[PBEsol on r2SCAN+rVV10 geometries] rock-salt MgO with 1 Zr and 2 Li on Mg sites in a 16-formula-unit supercell, lowest-energy configuration found, zero stress, space group Cm, pseudocubic axes with a ≤ b ≤ c (remark: this method missed its lab check): optical relative permittivity parallel to a = 3.36, ion-clamped dielectric constant along b = 3.35, cc component of the high-frequency dielectric tensor ε_∞ = 3.36